tetragonal LuCoPO (P4/nmm), +1.5% biaxial strain in the (001) plane by GGA-PBEsol → density of states within about 0.2 eV of the Fermi level 0.300 states/eV per atom, spin polarisation near the Fermi level 14.59 %, largest spin moment on one atom 0.470 μB, energy relative to the unstrained cell 4.724 meV/atom, mean in-plane stress, positive in tension 3.736 GPa
Au3TlTiS4 (P-43m) by HSE → computed band gap 1.70 eV
tetragonal LaHf2Ga2 (I4/mmm) by AM05 → computed band gap 0.00 eV
tetragonal La2Rh4CuNiB2 (I4/mmm) by r²SCAN (remark: without LO-TO splitting) → highest zone-center phonon frequency 582 cm-1